Simulation summary

YbRu2Si2 (I4/mmm), (100) surface, 4.1 Å film by r2SCAN+rVV10 (remark: doubtful) → density of electronic states g(E) within roughly 0.2 eV on either side of the Fermi level 0.574 states/eV per atom
Ca₂MgRh₂ (100) (P4/mbm), thickness t = 10.4 Å by PBEsol → density of electronic states g(E) within roughly 0.2 eV on either side of the Fermi level 0.515 states/eV per atom
Y₄BiTe₃ (100) (I4/mmm), thickness t = 12.2 Å by HSE12s → density of electronic states g(E) within roughly 0.2 eV on either side of the Fermi level 0.458 states/eV per atom
HfTaSi, (100)-cut slab, around 11 Å in thickness, indices relative to the ordered structure's axes, outermost Ta exchanged for Zr by BEEF-vdW → density of electronic states g(E) within roughly 0.2 eV on either side of the Fermi level 0.754 states/eV per atom
Ca4ZnAl (P4/mmm), (110) surface, 7.8 Å film by WC (remark: doubtful) → density of electronic states g(E) within roughly 0.2 eV on either side of the Fermi level 0.829 states/eV per atom
Nb8Co (I4/mmm), (100) surface, 4.8 Å film by HISS → density of electronic states g(E) within roughly 0.2 eV on either side of the Fermi level 0.511 states/eV per atom, near-E_F spin polarization 9.39 %, maximum atom-resolved spin moment 1.898 μB
AlSn4, (001) film, about 13 Å thick by SG4 (remark: doubtful) → density of electronic states g(E) within roughly 0.2 eV on either side of the Fermi level 0.484 states/eV per atom
CaPtH₄, (001)-cut slab, around 10 Å in thickness, indices relative to the ordered structure's axes, outermost H exchanged for Cl by PBEsol → density of electronic states g(E) within roughly 0.2 eV on either side of the Fermi level 0.260 states/eV per atom
CaY₅Ru₄ (P4/mmm) by rMS-RPBEl → density of electronic states g(E) within roughly 0.2 eV on either side of the Fermi level 0.602 states/eV per atom
ScPdAuAg (I4̄m2) by PBEsol → density of electronic states g(E) within roughly 0.2 eV on either side of the Fermi level 0.374 states/eV per atom, mean Fermi speed 5.232 10⁵ m/s, G_Hill 56.85 GPa, VRH-averaged elastic modulus E 150.8 GPa, elastic stiffness constant C11 186.2 GPa, elastic stiffness constant C12 124.0 GPa
YZr2N3 (I4/mmm), (001) surface, 20.9 Å film by HSE06 → density of electronic states g(E) within roughly 0.2 eV on either side of the Fermi level 0.193 states/eV per atom
Pd₄AuIn (100) (C2/m), thickness t = 4.2 Å by r2SCAN+SOC → density of electronic states g(E) within roughly 0.2 eV on either side of the Fermi level 0.687 states/eV per atom
TiPd₄Al₃ (R3̄m) by PBEsol → density of electronic states g(E) within roughly 0.2 eV on either side of the Fermi level 0.542 states/eV per atom, elastic stiffness constant C11 243.1 GPa, elastic stiffness constant C12 153.1 GPa, elastic stiffness constant C13 117.2 GPa, elastic stiffness constant C33 285.9 GPa, elastic stiffness constant C44 32.55 GPa
ScRu₂Bi (Fm3̄m) by PBEsol → density of electronic states g(E) within roughly 0.2 eV on either side of the Fermi level 0.163 states/eV per atom, G_Hill 92.46 GPa, VRH-averaged elastic modulus E 236.3 GPa, elastic stiffness constant C11 304.9 GPa, elastic stiffness constant C12 113.7 GPa, elastic stiffness constant C44 90.43 GPa
MgScZnIn (F-43m), (110) surface, 16.8 Å film by LDA → density of electronic states g(E) within roughly 0.2 eV on either side of the Fermi level 0.441 states/eV per atom
WIr, (110) film, about 8 Å thick, with Rh for the outermost Ir by LDA → density of electronic states g(E) within roughly 0.2 eV on either side of the Fermi level 0.862 states/eV per atom
TiTa₂Ge₆, (001)-cut slab, ~14 Å slab cut parallel to {0001} of the hexagonal parent structure, with Mo occupying the outermost Ta sites by BEEF-vdW → density of electronic states g(E) within roughly 0.2 eV on either side of the Fermi level 0.669 states/eV per atom
Ti4CuBi2 (I4/mcm), (101) surface, 10.9 Å film by r2SCAN+SOC → density of electronic states g(E) within roughly 0.2 eV on either side of the Fermi level 1.209 states/eV per atom
Sc₂RhPd (110) (P4/mmm), thickness t = 6.8 Å by PBEsol (remark: doubtful) → density of electronic states g(E) within roughly 0.2 eV on either side of the Fermi level 0.568 states/eV per atom
HfPtPd₂, (100)-cut slab, approximately 10 Å in thickness, {110}-oriented in the parent tetragonal frame, silver in place of the outermost palladium by vdW-DF3-opt1 → density of electronic states g(E) within roughly 0.2 eV on either side of the Fermi level 0.511 states/eV per atom
Pt₂Cu, (0001)-cut slab, ≈13 Å thick, Pt → Au substitution at the outermost Pt sites by PBEsol+SOC → density of electronic states g(E) within roughly 0.2 eV on either side of the Fermi level 0.495 states/eV per atom
Ta₂AlC MAX phase (101̄0) (P6₃/mmc), thickness t = 8.0 Å by PBEsol → density of electronic states g(E) within roughly 0.2 eV on either side of the Fermi level 0.519 states/eV per atom
RhAl3 (P63/mmc), (0001) surface, 7.7 Å film by BLYP → density of electronic states g(E) within roughly 0.2 eV on either side of the Fermi level 0.579 states/eV per atom
TiPt₂Cu (100) (I4/mmm), thickness t = 5.8 Å by r2SCAN → density of electronic states g(E) within roughly 0.2 eV on either side of the Fermi level 1.148 states/eV per atom